DFT results

r²SCAN+U run on MgNiMn₃O₈ (#166) finished: r.m.s. amplitude of thermal vibration of O along the c-axis at T = 298 K = 0.074 Å, O RMS displacement ⊥ c at 298 K = 0.066 Å
r2SCAN meta-GGA run on NaSrP₃O₉ (#2) finished: Na a-axis RMS displacement at 298 K = 0.102 Å, square root of the b-axis mean-square displacement of Na at 298 K = 0.159 Å, r.m.s. amplitude of thermal vibration of Na along the c-axis at T = 298 K = 0.115 Å, Sr a-axis RMS displacement at 298 K = 0.084 Å, square root of the b-axis mean-square displacement of Sr at 298 K = 0.085 Å, r.m.s. amplitude of thermal vibration of Sr along the c-axis at T = 298 K = 0.098 Å
r²SCAN+rVV10 run on Rb₂TeSe₂ (#36) finished: Se a-axis RMS displacement at 298 K = 0.133 Å, square root of the b-axis mean-square displacement of Se at 298 K = 0.157 Å, r.m.s. amplitude of thermal vibration of Se along the c-axis at T = 298 K = 0.146 Å
r2SCAN meta-GGA run on LaCoC₂ (#9) finished: C a-axis RMS displacement at 298 K = 0.075 Å, square root of the b-axis mean-square displacement of C at 298 K = 0.075 Å, r.m.s. amplitude of thermal vibration of C along the c-axis at T = 298 K = 0.067 Å
r2SCAN meta-GGA run on AgCuF₆ (#148) finished: r.m.s. amplitude of thermal vibration of Ag along the c-axis at T = 298 K = 0.071 Å, Ag RMS displacement ⊥ c at 298 K = 0.076 Å, r.m.s. amplitude of thermal vibration of Cu along the c-axis at T = 298 K = 0.071 Å, Cu RMS displacement ⊥ c at 298 K = 0.076 Å, r.m.s. amplitude of thermal vibration of F along the c-axis at T = 298 K = 0.113 Å, F RMS displacement ⊥ c at 298 K = 0.109 Å
r²SCAN+rVV10 run on Ba₂InTiS₅ (#36) finished: Ti a-axis RMS displacement at 298 K = 0.092 Å, square root of the b-axis mean-square displacement of Ti at 298 K = 0.100 Å, r.m.s. amplitude of thermal vibration of Ti along the c-axis at T = 298 K = 0.095 Å, S a-axis RMS displacement at 298 K = 0.101 Å, square root of the b-axis mean-square displacement of S at 298 K = 0.107 Å, r.m.s. amplitude of thermal vibration of S along the c-axis at T = 298 K = 0.103 Å
r²SCAN+U run on CoRhAsO6 (P-31c) finished: r.m.s. amplitude of thermal vibration of O along the c-axis at T = 298 K = 0.072 Å, O RMS displacement ⊥ c at 298 K = 0.067 Å
r2SCAN meta-GGA run on InNbTeO₅(TeO₃) (#29) finished: In a-axis RMS displacement at 298 K = 0.076 Å, square root of the b-axis mean-square displacement of In at 298 K = 0.094 Å, r.m.s. amplitude of thermal vibration of In along the c-axis at T = 298 K = 0.088 Å, Nb a-axis RMS displacement at 298 K = 0.064 Å, square root of the b-axis mean-square displacement of Nb at 298 K = 0.075 Å, r.m.s. amplitude of thermal vibration of Nb along the c-axis at T = 298 K = 0.064 Å
r²SCAN+U run on FePdSbO₆ (#163) finished: r.m.s. amplitude of thermal vibration of O along the c-axis at T = 298 K = 0.072 Å, O RMS displacement ⊥ c at 298 K = 0.068 Å
r²SCAN+rVV10 run on CdZnSe₂ (#31) finished: Se a-axis RMS displacement at 298 K = 0.115 Å, square root of the b-axis mean-square displacement of Se at 298 K = 0.111 Å, r.m.s. amplitude of thermal vibration of Se along the c-axis at T = 298 K = 0.116 Å
r2SCAN meta-GGA run on KSn2(PO4)3 (R-3) finished: r.m.s. amplitude of thermal vibration of K along the c-axis at T = 298 K = 0.088 Å, K RMS displacement ⊥ c at 298 K = 0.200 Å, r.m.s. amplitude of thermal vibration of Sn along the c-axis at T = 298 K = 0.059 Å, Sn RMS displacement ⊥ c at 298 K = 0.066 Å, r.m.s. amplitude of thermal vibration of P along the c-axis at T = 298 K = 0.067 Å, P RMS displacement ⊥ c at 298 K = 0.068 Å
r2SCAN meta-GGA run on Zn₂Si₂AsP₃ (#5) finished: Zn a-axis RMS displacement at 298 K = 0.095 Å, square root of the b-axis mean-square displacement of Zn at 298 K = 0.094 Å, r.m.s. amplitude of thermal vibration of Zn along the c-axis at T = 298 K = 0.093 Å, Si a-axis RMS displacement at 298 K = 0.076 Å, square root of the b-axis mean-square displacement of Si at 298 K = 0.078 Å, r.m.s. amplitude of thermal vibration of Si along the c-axis at T = 298 K = 0.078 Å
r2SCAN meta-GGA run on Ag4Bi2O5 (Pnna) finished: O a-axis RMS displacement at 298 K = 0.112 Å, square root of the b-axis mean-square displacement of O at 298 K = 0.143 Å, r.m.s. amplitude of thermal vibration of O along the c-axis at T = 298 K = 0.121 Å
r2SCAN meta-GGA run on CaInF5 (C2/c) finished: Ca a-axis RMS displacement at 298 K = 0.090 Å, square root of the b-axis mean-square displacement of Ca at 298 K = 0.095 Å, r.m.s. amplitude of thermal vibration of Ca along the c-axis at T = 298 K = 0.108 Å, In a-axis RMS displacement at 298 K = 0.083 Å, square root of the b-axis mean-square displacement of In at 298 K = 0.089 Å, r.m.s. amplitude of thermal vibration of In along the c-axis at T = 298 K = 0.084 Å
r²SCAN+rVV10 run on Ba₂Cd₂Sb₃ (#12) finished: Sb a-axis RMS displacement at 298 K = 0.108 Å, square root of the b-axis mean-square displacement of Sb at 298 K = 0.107 Å, r.m.s. amplitude of thermal vibration of Sb along the c-axis at T = 298 K = 0.104 Å
r2SCAN meta-GGA run on CeHf3O8 (P-1) finished: O a-axis RMS displacement at 298 K = 0.078 Å, square root of the b-axis mean-square displacement of O at 298 K = 0.082 Å, r.m.s. amplitude of thermal vibration of O along the c-axis at T = 298 K = 0.081 Å
r²SCAN+U run on CrVO₃ (#161) finished: r.m.s. amplitude of thermal vibration of Cr along the c-axis at T = 298 K = 0.055 Å, Cr RMS displacement ⊥ c at 298 K = 0.053 Å, r.m.s. amplitude of thermal vibration of V along the c-axis at T = 298 K = 0.057 Å, V RMS displacement ⊥ c at 298 K = 0.055 Å, r.m.s. amplitude of thermal vibration of O along the c-axis at T = 298 K = 0.069 Å, O RMS displacement ⊥ c at 298 K = 0.064 Å
r²SCAN+rVV10 run on Mg(AsF6)2 (P-1) finished: Mg a-axis RMS displacement at 298 K = 0.102 Å, square root of the b-axis mean-square displacement of Mg at 298 K = 0.094 Å, r.m.s. amplitude of thermal vibration of Mg along the c-axis at T = 298 K = 0.113 Å, As a-axis RMS displacement at 298 K = 0.101 Å, square root of the b-axis mean-square displacement of As at 298 K = 0.091 Å, r.m.s. amplitude of thermal vibration of As along the c-axis at T = 298 K = 0.105 Å
r²SCAN+rVV10 run on BaCaMgAs₂ (#36) finished: Ba a-axis RMS displacement at 298 K = 0.101 Å, square root of the b-axis mean-square displacement of Ba at 298 K = 0.097 Å, r.m.s. amplitude of thermal vibration of Ba along the c-axis at T = 298 K = 0.127 Å, Ca a-axis RMS displacement at 298 K = 0.099 Å, square root of the b-axis mean-square displacement of Ca at 298 K = 0.111 Å, r.m.s. amplitude of thermal vibration of Ca along the c-axis at T = 298 K = 0.091 Å
r2SCAN meta-GGA run on PdNb₂O₆ (#15) finished: Pd a-axis RMS displacement at 298 K = 0.075 Å, square root of the b-axis mean-square displacement of Pd at 298 K = 0.099 Å, r.m.s. amplitude of thermal vibration of Pd along the c-axis at T = 298 K = 0.061 Å, Nb a-axis RMS displacement at 298 K = 0.072 Å, square root of the b-axis mean-square displacement of Nb at 298 K = 0.071 Å, r.m.s. amplitude of thermal vibration of Nb along the c-axis at T = 298 K = 0.064 Å
r²SCAN+rVV10 run on Cs₂PdAs₂ (#63) finished: Cs a-axis RMS displacement at 298 K = 0.160 Å, square root of the b-axis mean-square displacement of Cs at 298 K = 0.173 Å, r.m.s. amplitude of thermal vibration of Cs along the c-axis at T = 298 K = 0.163 Å, Pd a-axis RMS displacement at 298 K = 0.154 Å, square root of the b-axis mean-square displacement of Pd at 298 K = 0.129 Å, r.m.s. amplitude of thermal vibration of Pd along the c-axis at T = 298 K = 0.121 Å
r²SCAN+U run on Ba₂Mn₂O₅ (#55) finished: Ba a-axis RMS displacement at 298 K = 0.074 Å, square root of the b-axis mean-square displacement of Ba at 298 K = 0.072 Å, r.m.s. amplitude of thermal vibration of Ba along the c-axis at T = 298 K = 0.068 Å, Mn a-axis RMS displacement at 298 K = 0.061 Å, square root of the b-axis mean-square displacement of Mn at 298 K = 0.061 Å, r.m.s. amplitude of thermal vibration of Mn along the c-axis at T = 298 K = 0.058 Å
r2SCAN meta-GGA run on LaAsO₃ (#11) finished: O a-axis RMS displacement at 298 K = 0.093 Å, square root of the b-axis mean-square displacement of O at 298 K = 0.115 Å, r.m.s. amplitude of thermal vibration of O along the c-axis at T = 298 K = 0.101 Å
r2SCAN meta-GGA run on SrPbGeO4 (P212121) finished: Sr a-axis RMS displacement at 298 K = 0.088 Å, square root of the b-axis mean-square displacement of Sr at 298 K = 0.082 Å, r.m.s. amplitude of thermal vibration of Sr along the c-axis at T = 298 K = 0.090 Å, Pb a-axis RMS displacement at 298 K = 0.100 Å, square root of the b-axis mean-square displacement of Pb at 298 K = 0.097 Å, r.m.s. amplitude of thermal vibration of Pb along the c-axis at T = 298 K = 0.101 Å